DFT results

Au(111)/w-ZnO(0001)/Au(111) capacitor in short circuit, 8 cation layers thick, fcc Au strained to match the film, abrupt interfaces, single domain / PBEsol with a finer k-mesh on r²SCAN+rVV10 geometries (remark: the same calculation in HSE06 missed its lab check; an electrode reconstructed; carriers spilled into the film in r2SCAN+rVV10, so barriers and fields reflect a pinned band edge, not the interface) / electron barrier (interface that the polarization points away from): 0.25 eV / electron barrier (interface that the polarization points toward): -0.19 eV / hole barrier (interface that the polarization points away from): 0.47 eV / hole barrier (interface that the polarization points toward): 0.91 eV
short-circuited RhAl(001)/Al0.67Sc0.33N(0001)/RhAl(001) capacitor with a wurtzite film and Al-terminated electrodes, 8 cation layers thick, ordered alloy with zigzag minority-cation chains, CsCl-type RhAl strained to match the film, abrupt interfaces, single domain / spin-polarized r²SCAN+rVV10 on geometries relaxed without spin (remark: the same calculation in HSE06 missed its lab check; the electrode is strained by up to 5.3%) / electron barrier (interface that the polarization points away from): 0.46 eV / electron barrier (interface that the polarization points toward): 1.54 eV / hole barrier (interface that the polarization points away from): 2.98 eV / hole barrier (interface that the polarization points toward): 1.90 eV
short-circuited Ru(0001)/Pca2_1-Hf0.5Zr0.5O2(111)/Ru(0001) heterostructure, 6 cation planes thick, ordered alloy, hcp Ru strained to fit the film, abrupt single-domain model, polarization counted from cubic fluorite, with 1/2 O removed for each outermost cation at its top interface, polarized toward the top interface / PBEsol with a finer k-mesh on r²SCAN+rVV10 geometries (remark: the same calculation in HSE06 missed its lab check) / electron barrier (interface that the polarization points away from): 1.48 eV / electron barrier (interface that the polarization points toward): 1.34 eV / hole barrier (interface that the polarization points away from): 2.54 eV / hole barrier (interface that the polarization points toward): 2.67 eV
tetragonal (P4mm) PbTiO3(001) sandwiched between short-circuited Pt(001) electrodes, 17 cation planes thick, ending in PbO, fcc Pt strained to fit the film, single domain, with Ba in place of all the outermost cations at its top interface, polarized away from the top interface / RPBE on r²SCAN+rVV10 geometries (remark: the same calculation in HSE06 missed its lab check; an interface reacted) / electron barrier (interface that the polarization points away from): 1.34 eV / electron barrier (interface that the polarization points toward): 0.77 eV / hole barrier (interface that the polarization points away from): 0.43 eV / hole barrier (interface that the polarization points toward): 0.99 eV
tetragonal (P4mm) BaTiO3(001) sandwiched between short-circuited Pt(001) electrodes, 21 cation planes thick, ending in TiO2, fcc Pt strained to fit the film, abrupt single-domain model / r²SCAN+rVV10 (remark: the same calculation in HSE06 missed its lab check; carriers spilled into the film in r2SCAN+rVV10, so barriers and fields reflect a pinned band edge, not the interface) / electron barrier (interface that the polarization points away from): 0.35 eV / electron barrier (interface that the polarization points toward): -0.26 eV / hole barrier (interface that the polarization points away from): 1.86 eV / hole barrier (interface that the polarization points toward): 2.47 eV
a shorted capacitor of wurtzite Al0.67Sc0.33N (0001) between Al(111) electrodes, 8 cation planes thick, ordered alloy with zigzag chains of the rarer cation, fcc Al strained to fit the film, abrupt single-domain model / TASK on r²SCAN+rVV10 geometries (remark: the same calculation in HSE06 missed its lab check; an electrode reconstructed) / electron barrier (interface that the polarization points away from): 1.29 eV / electron barrier (interface that the polarization points toward): 1.49 eV / hole barrier (interface that the polarization points away from): 2.71 eV / hole barrier (interface that the polarization points toward): 2.51 eV
short-circuited WN(0001)/Hf0.5Zr0.5O2(001)/WN(0001) capacitor with a polar Pca2_1 film and N-terminated electrodes, 8-cation-plane slab with ordered cations, WN in the NiAs structure epitaxially strained to the slab, atomically abrupt contacts, no domain walls, zero of polarization at cubic fluorite / PBEsol in Quantum ESPRESSO on r²SCAN+rVV10 geometries (remark: the same calculation in HSE06 missed its lab check; the electrode is strained by up to 7.2%; the relaxation didn't fully converge; an electrode reconstructed) / electron barrier (interface that the polarization points away from): 1.11 eV / electron barrier (interface that the polarization points toward): 2.50 eV / hole barrier (interface that the polarization points away from): 2.98 eV / hole barrier (interface that the polarization points toward): 1.60 eV
Pt(111)/w-Al0.67Sc0.33N(0001)/Pt(111) capacitor in short circuit, 8 cation planes thick, ordered alloy with zigzag chains of the rarer cation, fcc Pt strained to fit the film, abrupt single-domain model, with 1/3 N removed for each outermost cation at its top interface, polarized toward the top interface / r²SCAN+rVV10 (remark: the same calculation in HSE06 missed its lab check) / electron barrier (interface that the polarization points away from): 1.65 eV / electron barrier (interface that the polarization points toward): 0.32 eV / hole barrier (interface that the polarization points away from): 1.29 eV / hole barrier (interface that the polarization points toward): 2.62 eV
short-circuited Mo(110)/Pca2_1-Hf0.5Zr0.5O2(001)/Mo(110) heterostructure, 8 cation planes thick, ordered alloy, bcc Mo strained to fit the film, abrupt single-domain model, polarization counted from cubic fluorite, with Ta in place of all the outermost cations and 1/2 O added for each outermost cation at its top interface, polarized toward the top interface / PBEsol with a finer k-mesh on r²SCAN+rVV10 geometries (remark: the same calculation in HSE06 missed its lab check) / electron barrier (interface that the polarization points away from): 1.41 eV / electron barrier (interface that the polarization points toward): 1.03 eV / hole barrier (interface that the polarization points away from): 2.63 eV / hole barrier (interface that the polarization points toward): 3.01 eV
a shorted capacitor of wurtzite ZnO (0001) between Rh(111) electrodes, 8 cation planes thick, fcc Rh strained to fit the film, abrupt single-domain model / r²SCAN+rVV10 (remark: the same calculation in HSE06 missed its lab check; carriers spilled into the film in r2SCAN+rVV10, so barriers and fields reflect a pinned band edge, not the interface) / electron barrier (interface that the polarization points away from): -0.36 eV / electron barrier (interface that the polarization points toward): 0.34 eV / hole barrier (interface that the polarization points away from): 1.54 eV / hole barrier (interface that the polarization points toward): 0.84 eV
a shorted capacitor of wurtzite GaN (0001) between Ti(0001) electrodes, 8 cation planes thick, hcp Ti strained to fit the film, single domain / LDA on r²SCAN+rVV10 geometries (remark: the same calculation in HSE06 missed its lab check; an electrode reconstructed; an interface reacted; carriers spilled into the film in r2SCAN+rVV10, so barriers and fields reflect a pinned band edge, not the interface; in GaN, electron barriers came out too high and hole barriers too low) / electron barrier (interface that the polarization points away from): -0.12 eV / electron barrier (interface that the polarization points toward): 1.05 eV / hole barrier (interface that the polarization points away from): 2.06 eV / hole barrier (interface that the polarization points toward): 0.89 eV
a shorted capacitor of wurtzite Al0.67Sc0.33N (0001) between Ti-ended TiC(111) electrodes, 8 cation planes thick, ordered alloy with zigzag chains of the rarer cation, rock-salt TiC strained to fit the film, abrupt single-domain model / spin-polarized r²SCAN+rVV10 on geometries relaxed without spin (remark: the same calculation in HSE06 missed its lab check; the electrode is strained by up to 7.1%; a band edge is near the Fermi level in r2SCAN+rVV10, so carriers may spill into the film) / electron barrier (interface that the polarization points away from): 0.60 eV / electron barrier (interface that the polarization points toward): 0.20 eV / hole barrier (interface that the polarization points away from): 2.62 eV / hole barrier (interface that the polarization points toward): 3.01 eV
short-circuited capacitor of tetragonal P4mm KNbO3(001) with TiC(001) electrodes, 16 cation planes thick, ending in NbO2 below and KO above, rock-salt TiC strained to fit the film, abrupt single-domain model, polarized toward the top interface / PBEsol on r²SCAN+rVV10 geometries (remark: the same calculation in HSE06 missed its lab check; the electrode is strained by up to 8.1%; sensitive to the k-mesh; carriers spilled into the film in r2SCAN+rVV10, so barriers and fields reflect a pinned band edge, not the interface) / electron barrier (interface that the polarization points away from): 0.02 eV / electron barrier (interface that the polarization points toward): -0.52 eV / hole barrier (interface that the polarization points away from): 1.53 eV / hole barrier (interface that the polarization points toward): 2.06 eV
short-circuited TiC(111)/AlN(0001)/TiC(111) capacitor with a wurtzite film and Ti-terminated electrodes, thickness 8 cation planes, B1-TiC strained in plane to the ferroelectric, atomically sharp interfaces, monodomain / LDA on r²SCAN+rVV10 geometries (remark: the same calculation in HSE06 missed its lab check) / electron barrier (interface that the polarization points away from): 1.84 eV / electron barrier (interface that the polarization points toward): 2.53 eV / hole barrier (interface that the polarization points away from): 2.50 eV / hole barrier (interface that the polarization points toward): 1.81 eV
HfO2(001) thin-film capacitor (polar Pca21 phase, VO2-terminated SrVO3(001) electrodes, short-circuited), 8 cation planes thick, cubic perovskite SrVO3 strained to fit the film, abrupt single-domain model, polarization counted from cubic fluorite / spin-polarized r²SCAN+rVV10 on geometries relaxed without spin (remark: the same calculation in HSE06 missed its lab check; the electrode is strained by up to 7.2%; an electrode reconstructed; sensitive to spin) / electron barrier (interface that the polarization points away from): 3.01 eV / electron barrier (interface that the polarization points toward): 3.73 eV / hole barrier (interface that the polarization points away from): 2.00 eV / hole barrier (interface that the polarization points toward): 1.28 eV
(0001)-oriented wurtzite-type AlN between Re(0001) electrodes at zero bias, 8 cation planes thick, hcp Re strained to fit the film, abrupt single-domain model / TASK on r²SCAN+rVV10 geometries (remark: the same calculation in HSE06 missed its lab check) / electron barrier (interface that the polarization points away from): 3.40 eV / electron barrier (interface that the polarization points toward): 3.63 eV / hole barrier (interface that the polarization points away from): 2.62 eV / hole barrier (interface that the polarization points toward): 2.39 eV
short-circuited MoN(0001)/ZrO2(001)/MoN(0001) capacitor with a polar Pca2_1 film and Mo-terminated electrodes, 8 cation layers thick, NiAs-type MoN strained to match the film, abrupt interfaces, single domain, polarization referenced to cubic fluorite / LDA on r²SCAN+rVV10 geometries (remark: the same calculation in HSE06 missed its lab check; the electrode is strained by up to 7.6%) / electron barrier (interface that the polarization points away from): 0.92 eV / electron barrier (interface that the polarization points toward): 1.58 eV / hole barrier (interface that the polarization points away from): 2.89 eV / hole barrier (interface that the polarization points toward): 2.23 eV
short-circuited NbN(111)/ZnO(0001)/NbN(111) capacitor with a wurtzite film and N-terminated electrodes, thickness 8 cation planes, B1-NbN strained in plane to the ferroelectric, atomically sharp interfaces, monodomain / LDA on r²SCAN+rVV10 geometries (remark: the same calculation in HSE06 missed its lab check; an electrode reconstructed; sensitive to the k-mesh; carriers spilled into the film in r2SCAN+rVV10, so barriers and fields reflect a pinned band edge, not the interface) / electron barrier (interface that the polarization points away from): -0.77 eV / electron barrier (interface that the polarization points toward): -0.25 eV / hole barrier (interface that the polarization points away from): 1.53 eV / hole barrier (interface that the polarization points toward): 1.01 eV
Ni(111)/w-AlN(0001)/Ni(111) capacitor in short circuit, 8 cation layers thick, fcc Ni strained to match the film, abrupt interfaces, single domain / PBEsol with a finer k-mesh on r²SCAN+rVV10 geometries (remark: the same calculation in HSE06 missed its lab check) / electron barrier (interface that the polarization points away from): 2.44 eV / electron barrier (interface that the polarization points toward): 2.68 eV / hole barrier (interface that the polarization points away from): 1.78 eV / hole barrier (interface that the polarization points toward): 1.54 eV
a shorted capacitor of polar (Pca21) Hf0.5Zr0.5O2 (001) between Si-ended CoSi2(001) electrodes, 8 cation planes thick, ordered alloy, fluorite-type CoSi2 strained to fit the film, abrupt single-domain model, polarization counted from cubic fluorite, with 1 O removed for each outermost cation at its top interface, polarized away from the top interface / PBEsol on r²SCAN+rVV10 geometries (remark: the same calculation in HSE06 missed its lab check; the electrode is strained by up to 5.1%) / electron barrier (interface that the polarization points away from): 1.30 eV / electron barrier (interface that the polarization points toward): 1.31 eV / hole barrier (interface that the polarization points away from): 2.74 eV / hole barrier (interface that the polarization points toward): 2.73 eV
short-circuited Rh(111)/Pca2_1-Hf0.5Zr0.5O2(001)/Rh(111) heterostructure, film thickness 8 cation planes, chemically ordered alloy, face-centered cubic rhodium strained in-plane to match the film, atomically sharp interfaces, single-domain state, P measured from cubic fluorite / r²SCAN+rVV10 (remark: the same calculation in HSE06 missed its lab check; the electrode is strained by up to 5.4%) / electron barrier (interface that the polarization points away from): 2.34 eV / electron barrier (interface that the polarization points toward): 2.59 eV / hole barrier (interface that the polarization points away from): 2.28 eV / hole barrier (interface that the polarization points toward): 2.03 eV
short-circuited capacitor of tetragonal P4mm BaTiO3(001) with TiN(001) electrodes, 16 cation planes thick, ending in TiO2 below and BaO above, rock-salt TiN strained to fit the film, abrupt single-domain model, polarized away from the top interface / RPBE on r²SCAN+rVV10 geometries (remark: the same calculation in HSE06 missed its lab check; the electrode is strained by up to 6.1%; carriers spilled into the film in r2SCAN+rVV10, so barriers and fields reflect a pinned band edge, not the interface; rough, as the potential in the film isn't linear) / electron barrier (interface that the polarization points away from): -0.50 eV / electron barrier (interface that the polarization points toward): -0.08 eV / hole barrier (interface that the polarization points away from): 2.41 eV / hole barrier (interface that the polarization points toward): 1.99 eV
short-circuited Pt(111)/Pca2_1-ZrO2(001)/Pt(111) heterostructure, MFM stack with abrupt interfaces, single-domain FE of 8 cation layers, FCC platinum strained to the FE lattice, P counted from nonpolar cubic fluorite / HSE06 band edges on the r²SCAN+rVV10 line-up (remark: this method missed its lab check; the electrode is strained by up to 5.3%; an electrode reconstructed) / electron barrier (interface that the polarization points away from): 3.03 eV / electron barrier (interface that the polarization points toward): 3.12 eV / hole barrier (interface that the polarization points away from): 2.49 eV / hole barrier (interface that the polarization points toward): 2.40 eV
short-circuited W(110)/Pca2_1-Hf0.5Zr0.5O2(001)/W(110) heterostructure, t = 8 cation layers, ordered alloy, bcc W strained to film, monodomain, abrupt interfaces, P = 0 for cubic fluorite, +1/2 N per outermost cation at top interface, P down (away from top) / PBEsol on r²SCAN+rVV10 geometries (remark: the same calculation in HSE06 missed its lab check) / electron barrier (interface that the polarization points away from): 1.54 eV / electron barrier (interface that the polarization points toward): 1.63 eV / hole barrier (interface that the polarization points away from): 2.52 eV / hole barrier (interface that the polarization points toward): 2.43 eV
a shorted capacitor of wurtzite ZnO (0001) between Si-ended CoSi2(111) electrodes, 8 cation planes thick, fluorite-type CoSi2 strained to fit the film, abrupt single-domain model / LDA on r²SCAN+rVV10 geometries (remark: the same calculation in HSE06 missed its lab check; an electrode reconstructed; carriers spilled into the film in r2SCAN+rVV10, so barriers and fields reflect a pinned band edge, not the interface) / electron barrier (interface that the polarization points away from): -1.17 eV / electron barrier (interface that the polarization points toward): -0.35 eV / hole barrier (interface that the polarization points away from): 1.92 eV / hole barrier (interface that the polarization points toward): 1.10 eV
tetragonal (P4mm) KNbO3(001) sandwiched between short-circuited Pd(001) electrodes, 16 cation planes from NbO2 at the bottom to KO at the top, Pd (fcc) strained to the film's in-plane cell, sharp-interface monodomain model, P directed bottom to top after flipping spontaneously / TASK on r²SCAN+rVV10 geometries (remark: the same calculation in HSE06 missed its lab check; carriers spilled into the film in r2SCAN+rVV10, so barriers and fields reflect a pinned band edge, not the interface) / electron barrier (interface that the polarization points away from): 0.13 eV / electron barrier (interface that the polarization points toward): 0.67 eV / hole barrier (interface that the polarization points away from): 2.31 eV / hole barrier (interface that the polarization points toward): 1.78 eV
Ir(111)/w-AlN(0001)/Ir(111) capacitor in short circuit, 8 cation layers thick, fcc Ir strained to match the film, abrupt interfaces, single domain / LDA on r²SCAN+rVV10 geometries (remark: the same calculation in HSE06 missed its lab check) / electron barrier (interface that the polarization points away from): 2.80 eV / electron barrier (interface that the polarization points toward): 2.98 eV / hole barrier (interface that the polarization points away from): 1.52 eV / hole barrier (interface that the polarization points toward): 1.34 eV
(0001)-oriented wurtzite AlN between short-circuited (110)-oriented VN electrodes, thickness 8 cation planes, B1-VN strained in plane to the ferroelectric, atomically sharp interfaces, monodomain / PBEsol on r²SCAN+rVV10 geometries (remark: the same calculation in HSE06 missed its lab check; the electrode is strained by up to 7.3%; an electrode reconstructed) / electron barrier (interface that the polarization points away from): 2.54 eV / electron barrier (interface that the polarization points toward): 2.10 eV / hole barrier (interface that the polarization points away from): 1.66 eV / hole barrier (interface that the polarization points toward): 2.10 eV
short-circuited NiSi2(001)/AlN(0001)/NiSi2(001) capacitor with a wurtzite film and Ni-terminated electrodes, abrupt single-domain model, 8 cation planes across the film, NiSi2 (Fm-3m fluorite) lattice-matched to the film by strain / PBEsol with a finer k-mesh on r²SCAN+rVV10 geometries (remark: the same calculation in HSE06 missed its lab check; an electrode reconstructed) / electron barrier (interface that the polarization points away from): 2.44 eV / electron barrier (interface that the polarization points toward): 1.74 eV / hole barrier (interface that the polarization points away from): 1.76 eV / hole barrier (interface that the polarization points toward): 2.46 eV
Cu(111)/w-Al0.75Sc0.25N(0001)/Cu(111) capacitor in short circuit, film: 8 cation layers, single domain, alloy ordering: zigzag minority-cation chains, electrodes: FCC Cu strained to film, interfaces: abrupt / PBEsol with a finer k-mesh on r²SCAN+rVV10 geometries (remark: the same calculation in HSE06 missed its lab check) / electron barrier (interface that the polarization points away from): 1.77 eV / electron barrier (interface that the polarization points toward): 1.82 eV / hole barrier (interface that the polarization points away from): 1.80 eV / hole barrier (interface that the polarization points toward): 1.74 eV
short-circuited TiN(111)/Hf0.5Zr0.5O2(001)/TiN(111) capacitor with a polar Pca2_1 film and Ti-terminated electrodes, 8 cation layers thick, ordered alloy, rock-salt TiN strained to match the film, abrupt interfaces, single domain, polarization referenced to cubic fluorite, 1/6 extra O per outermost cation at the top interface, polarization pointing toward that interface / LDA on r²SCAN+rVV10 geometries (remark: the same calculation in HSE06 missed its lab check; sensitive to spin) / electron barrier (interface that the polarization points away from): 0.69 eV / electron barrier (interface that the polarization points toward): 0.72 eV / hole barrier (interface that the polarization points away from): 3.29 eV / hole barrier (interface that the polarization points toward): 3.26 eV
a shorted capacitor of tetragonal (P4mm) KNbO3 (001) between NbO2-ended SrNbO3(001) electrodes, 17 cation planes thick, ending in KO, cubic perovskite SrNbO3 strained to fit the film, abrupt single-domain model, polarity named as it started / RPBE on r²SCAN+rVV10 geometries (remark: the same calculation in HSE06 missed its lab check; the film lost most of its polarization as it relaxed; sensitive to the k-mesh; carriers spilled into the film in r2SCAN+rVV10, so barriers and fields reflect a pinned band edge, not the interface; rough, as the potential in the film isn't linear) / electron barrier (interface that the polarization points away from): -0.47 eV / electron barrier (interface that the polarization points toward): -0.47 eV / hole barrier (interface that the polarization points away from): 2.08 eV / hole barrier (interface that the polarization points toward): 2.08 eV